Computed values

AgCrO2F2 in P21/m
functional: r2SCAN+U
average vibrational frequency of the silver atoms: 103 1/cm
average vibrational frequency of the chromium atoms: 333 1/cm
average vibrational frequency of the oxygen atoms: 416 1/cm
average vibrational frequency of the fluorine atoms: 279 1/cm